Calculated properties

a Ga vacancy near the interface of Al2O3 on Ga-terminated GaAs(001), 6.1 Å into the GaAs from interface 1, the upper cation-terminated (001) face of GaAs against Al2O3, at a site bonded to 4 As by DFT (r2SCAN) (remark: one site in one model; not converged with the cell's size; the same calculation in HSE06 missed its lab check) -> defect transition level (-2/-3) above E$_V$ of GaAs 0.53 eV